DFT results

crystal; theory; SOC-induced valence-band spin splitting [meV]; spin-splitting coefficient α_VB [eV Å]; spin splitting Δ_CB [meV]; conduction band spin splitting parameter α_c [eV Å]
barium bromapatite (Ba5(PO4)3Br); r2SCAN + spin-orbit coupling; 0.00; 0.00; 0.00; 0.00